Calculated properties

compound & space group & method & energy relative to anatase [meV atom⁻¹] \\
\hline
orthorhombic silicon dioxide (SiO2) & Pnma & GGA-PBEsol & 3.20 \\
fluorite cerium(IV) oxide & - & LDA & -259.2 \\